Simulation summary

* ZnAl2GeN4 [No. 31], temperature: 300: r2SCAN meta-GGA phonon thermal conductivity along the c axis at 300 K from r2SCAN Boltzmann transport calculations 75.94 W/m·K
* Cu2CdSnTe2S2 [C2], temperature: 300: r2SCAN meta-GGA phonon thermal conductivity along the c axis at 300 K from r2SCAN Boltzmann transport calculations 4.16 W/m·K
* ordered CdTe0.25Se0.25S0.5 [No. 82], temperature: 300: r2SCAN+rVV10 phonon thermal conductivity along the c axis at 300 K from r2SCAN Boltzmann transport calculations 3.97 W/m·K
* Na2SO3 [No. 147]: r2SCAN meta-GGA phonon thermal conductivity along the c axis at 300 K from r2SCAN Boltzmann transport calculations 0.92 W/m·K